DFT results

| compound | symmetry | system | method | E_surf [J/m^2] | lab value |
|---|---|---|---|---|---|
| Au | Fm-3m | (111) surface, 14.1 Å film | PET-MAD-S 1.6 (machine-learned potential) | 0.83 | Au (Fm-3m): mean surface energy = 1.37 J/m² (in ultra high vacuum or helium) |